DFT results

hydroxylated monoclinic HfO2(001) surface (7.6 bridging OH/nm²), F atom (bonded to Hf of the surface; accepting an H bond from O) of reacted F2 (split into 2 × F (on Hf)), coverage 0.95 × 10¹⁴ cm⁻²
functional: PBEsol ΔSCF on r2SCAN+rVV10 geometries
remark: not checked against measurements; other products may be lower
F 1s core-level shift (CLS) from F bonded to F in the free F2 molecule: -7.50 eV